{"formula": "low-density amorphous structure of InGaZnO₄ at 5.24 grams per cubic centimetre", "case": "O atom (bonded to 1 In and 2 Zn at 1.86 to 2.05 Å), defect-free, quenched sample 3", "xc": "LAK on r²SCAN geometries", "remark": "such values missed their lab check; a learned potential made the glass", "electric quadrupole coupling constant C_Q of the O-17 nucleus [MHz]": 3.88}